Formula	Symmetry	Functional	Result
ScIrAl intermetallic	Pnma	r2SCAN	ρλ along the worst axis 38.0 ×10⁻¹⁶ Ω m²
Ta₄Mo₃Cr intermetallic	P4/mmm	r2SCAN	ρλ along the worst axis 12.3 ×10⁻¹⁶ Ω m²; current spin polarization 1 %
LaMn₂B₆ (lanthanum manganese boride)	Immm	r2SCAN	ρλ along the worst axis 29.8 ×10⁻¹⁶ Ω m²
Mg₃Rh₂ZnIn₃ intermetallic	P6̄2m	r2SCAN	ρλ along the worst axis 15.4 ×10⁻¹⁶ Ω m²
BaPt₂Zn₉ intermetallic	I4₁/amd	r2SCAN	ρλ along the worst axis 20.3 ×10⁻¹⁶ Ω m²
EuZn2As2	P-3m1	r2SCAN	ρλ along the worst axis 433 ×10⁻¹⁶ Ω m²; current spin polarization 70 %
LaIr₂P₂ (lanthanum iridium phosphide)	I4/mmm	r2SCAN	ρλ along the worst axis 15.3 ×10⁻¹⁶ Ω m²
SrCa4Mg5	P4/mmm	r2SCAN	ρλ along the worst axis 14.0 ×10⁻¹⁶ Ω m²
SrPdPtSn intermetallic	R3m	r2SCAN	ρλ along the worst axis 49.2 ×10⁻¹⁶ Ω m²
ScPt₄ intermetallic	Imma	r2SCAN	ρλ along the worst axis 24.6 ×10⁻¹⁶ Ω m²
La3MgRh	C2/m	r2SCAN	ρλ along the worst axis 30.4 ×10⁻¹⁶ Ω m²
Y₈InSn₅ intermetallic	I4̄	r2SCAN	ρλ along the worst axis 53.7 ×10⁻¹⁶ Ω m²
Zr₅IrZn₄ intermetallic	P4/mmm	r2SCAN	ρλ along the worst axis 46.6 ×10⁻¹⁶ Ω m²
TiNb5Sn2	P-4m2	r2SCAN	ρλ along the worst axis 17.5 ×10⁻¹⁶ Ω m²
Ba₂AuZn₄Ge₃ (barium gold zinc germanide)	P4̄m2	r2SCAN	ρλ along the worst axis 53.9 ×10⁻¹⁶ Ω m²
Sr2AgIn2	C2/m	r2SCAN	ρλ along the worst axis 52.1 ×10⁻¹⁶ Ω m²
Tb₃Mn₂C₆ (terbium manganese carbide)	P6₃/m	r2SCAN	ρλ along the worst axis 43.3 ×10⁻¹⁶ Ω m²; current spin polarization -5 %
Ti₄TaZn₃ intermetallic	P4/mmm	r2SCAN	ρλ along the worst axis 39.6 ×10⁻¹⁶ Ω m²
ScPd9Zn2	P4/mmm	r2SCAN	ρλ along the worst axis 12.7 ×10⁻¹⁶ Ω m²
BaZr₂Se₄ (barium zirconium selenide)	Cmcm	r2SCAN+rVV10	ρλ along the worst axis 117 ×10⁻¹⁶ Ω m²
HfTi3Sn2C2	P3m1	r2SCAN	ρλ along the worst axis 30.2 ×10⁻¹⁶ Ω m²
Ta₂V₂C₃ (tantalum vanadium carbide)	C2/m	r2SCAN	ρλ along the worst axis 14.7 ×10⁻¹⁶ Ω m²
Rb6Au2S	Pnnm	r2SCAN	ρλ along the worst axis 521 ×10⁻¹⁶ Ω m²
La₂Cu₃Sn intermetallic	Fmmm	r2SCAN	ρλ along the worst axis 27.0 ×10⁻¹⁶ Ω m²
Sc₃ZnIn intermetallic	Cmcm	r2SCAN	ρλ along the worst axis 75.1 ×10⁻¹⁶ Ω m²; current spin polarization -17 %
Th2NiB10	Pbam	r2SCAN	ρλ along the worst axis 19.3 ×10⁻¹⁶ Ω m²
HfTa4W	C2/m	r2SCAN	ρλ along the worst axis 9.03 ×10⁻¹⁶ Ω m²
Y4SnBi2	I-42d	r2SCAN+rVV10	ρλ along the worst axis 52.9 ×10⁻¹⁶ Ω m²; current spin polarization 100 %
Sc₅Ni₂Ir intermetallic	I4/mcm	r2SCAN	ρλ along the worst axis 26.8 ×10⁻¹⁶ Ω m²
Ti₃Rh₂Ir intermetallic	P4/mmm	r2SCAN	ρλ along the worst axis 20.3 ×10⁻¹⁶ Ω m²
Mg₄RhAu₃ intermetallic	P4/mmm	r2SCAN	ρλ along the worst axis 13.2 ×10⁻¹⁶ Ω m²
LaYPd₄Ga₂ intermetallic	P6̄m2	r2SCAN	ρλ along the worst axis 26.1 ×10⁻¹⁶ Ω m²